Computed values

tantalum cobalt phosphide Ta2CoP (space group Amm2, orthorhombic); GGA-PBEsol; minimum optical phonon frequency ω_min at the Γ point (imaginary modes negative): 126.2 cm-1
beta-Al2TiO5 (space group Cmcm, orthorhombic), +2% strain along the [001] axis, no transverse cell relaxation; GGA-PBEsol; minimum optical phonon frequency ω_min at the Γ point (imaginary modes negative): 147.3 cm-1; average high-frequency dielectric constant: 4.171; orientationally averaged refractive index in the long-wavelength limit: 2.042 [experimental value: unstrained Al2TiO5 (orthorhombic, Cmcm): refractive index 2.04 (at 589 nm, greatest principal value)]
molybdenum silicide Mo2Si (space group I4/mcm, tetragonal); SevenNet-l3i5 (machine-learned potential); minimum optical phonon frequency ω_min at the Γ point (imaginary modes negative): 132.0 cm-1
intermetallic LuPb (space group Cmcm, orthorhombic); GGA-PBEsol; minimum optical phonon frequency ω_min at the Γ point (imaginary modes negative): 31.73 cm-1
Se2I (space group C2/m, monoclinic); PET-MAD-S 1.6+D3(BJ) (machine-learned potential); minimum optical phonon frequency ω_min at the Γ point (imaginary modes negative): -49.71 cm-1
intermetallic ZrRuNiIn (space group F-43m, cubic); MACE-MPA-0 (machine-learned potential); minimum optical phonon frequency ω_min at the Γ point (imaginary modes negative): 154.2 cm-1
scandium indium gallium nitride ScIn2GaN4 (space group P3m1, trigonal); GGA-PBEsol; minimum optical phonon frequency ω_min at the Γ point (imaginary modes negative): 64.65 cm-1; lattice thermal conductivity at 300 K, averaged over x, y and z: 48.81 W/mK; in-plane (⊥ c) lattice thermal conductivity at 300 K: 57.10 W/mK; κ_L along the c axis at 300 K: 32.21 W/mK; average κ_L at 300 K (isotopically pure): 49.56 W/mK
SrLi2SiTe4 (space group I-42m, tetragonal), +1.6% biaxial strain parallel to (001); HSE; minimum optical phonon frequency ω_min at the Γ point (imaginary modes negative): 51.53 cm-1
intermetallic ZrRhNiGa (space group F-43m, cubic); MACE-MPA-0 (machine-learned potential); minimum optical phonon frequency ω_min at the Γ point (imaginary modes negative): 106.9 cm-1
F (space group Fmmm, orthorhombic), under an applied pressure of 1 GPa; rVV10; minimum optical phonon frequency ω_min at the Γ point (imaginary modes negative): -54.74 cm-1
cinnabar-phase CdTe, ε_[1-100] = -0.5%, uniaxial; GGA-PBEsol; minimum optical phonon frequency ω_min at the Γ point (imaginary modes negative): 15.07 cm-1
InCu (space group P63/mmc), at 10 GPa; DFT-LDA; minimum optical phonon frequency ω_min at the Γ point (imaginary modes negative): 131.4 cm-1